HSE predicts that SrAg2Te2 in C2/c has an atomic volume of 31.7 Å^3/atom. GGA-PBEsol predicts that Bi-IV (ε_[010] = -1%, uniaxial) has a DOS within ~0.2 eV of E_F of 0.553 states/eV per atom, an elastic strain energy of 0.497 meV atom⁻¹ and a tension-positive uniaxial stress of -0.451 GPa.